Computed values

optB88-vdW//r2SCAN+rVV10 run on clean W(110), reaction Ru(tmm)(CO)3 → C7H5O3Ru* + H* (by C-H scission; Ru(tmm)(CO)3 = tricarbonyl(trimethylenemethane)ruthenium) at a full inhibitor layer of aniline (bound by aniline → C6H6N* + ½ H2; 2.7 per nm²), lateral cell area: 1.48 nm² (remark: not checked against measurements; an unconfirmed saddle) finished: transition-state energy (relative to the separated reactants) = 1.13 eV, activation barrier (from the adsorbed state) = 1.95 eV, shift of the transition-state energy by the inhibitor (inhibited less uninhibited surface, each at its best site) = 5.72 eV
optB88-vdW//r2SCAN+rVV10 run on amorphous HfO2 with 6.7 OH per nm², reaction O-H* + HfCp(OMe)3 → O-Hf(C5H5)(OMe)2* + MeOH (HfCp(OMe)3 = (cyclopentadienyl)trimethoxohafnium) at a full inhibitor layer of aniline (bound by aniline + OH* → C6H6N* + H2O; 4.2 per nm²), less one molecule per cell,, 1.19 nm² cell (remark: not checked against measurements; one patch of a glass that a learned potential made; the top may be a constrained point on the way into the layer) finished: transition-state energy (relative to the separated reactants) = -0.58 eV, shift of the transition-state energy by the inhibitor (inhibited less uninhibited surface, each at its best site) = 1.28 eV
optB88-vdW//r2SCAN+rVV10 run on a-SiO2 with a surface OH coverage of 4.1 per nm², reaction [C8H17O3P]H* + Hf(NMe2)4 → [C8H17O3P]Hf(NMe2)3* + HNMe2 (Hf(NMe2)4 = tetrakis(dimethylamido)hafnium) at a full inhibitor layer of octylphosphonic acid (bound by OctPO3H2 + OH* → PC8H18O3* + H2O; 4.1 per nm²), lateral cell area: 1.45 nm² (remark: not checked against measurements; one patch of a glass that a learned potential made; the slab has a lower form) finished: transition-state energy (relative to the separated reactants) = 0.76 eV, activation barrier (from the adsorbed state) = 1.86 eV
optB88-vdW//r2SCAN+rVV10 run on bare TiN(100), reaction [C4H11O3Si]* + Mo(CO)6 → [C4H11O3Si]Mo(CO)5* + CO at a full inhibitor layer of butyltrihydroxysilane (bound by Si(nBu)(OH)3 → SiC4H11O3* + ½ H2; 5.6 per nm²), less one molecule per cell,, 1.78 nm² cell (remark: not checked against measurements; a higher saddle may lie on the way; a structure isn't fully relaxed; from a constrained structure, not a true saddle) finished: transition-state energy (relative to the separated reactants) = 2.23 eV
r2SCAN+rVV10 run on clean Ru(0001), reaction [C6H5S]* + Ru(EtCp)2 → EtCp* + [C6H5S]Ru(EtCp)* (Ru(EtCp)2 = bis(ethylcyclopentadienyl)ruthenium) at a full inhibitor layer of benzenethiol (bound by PhSH → C6H5S* + ½ H2; 1.9 per nm²), lateral cell area: 1.57 nm² (remark: not checked against measurements; from a constrained structure, not a true saddle) finished: transition-state energy (relative to the separated reactants) = 3.01 eV, activation barrier (from the adsorbed state) = 3.81 eV
rev-vdW-DF2//r2SCAN+rVV10 run on clean Cu(110), reaction [C6H6N]* + HfCl4 → Cl* + [C6H6N]HfCl3* at a full inhibitor layer of aniline (bound by aniline → C6H6N* + ½ H2; 3.7 per nm²), lateral cell area: 1.08 nm² (remark: not checked against measurements; the top may be a constrained point on the way into the layer) finished: transition-state energy (relative to the separated reactants) = 0.28 eV, activation barrier (from the adsorbed state) = 0.76 eV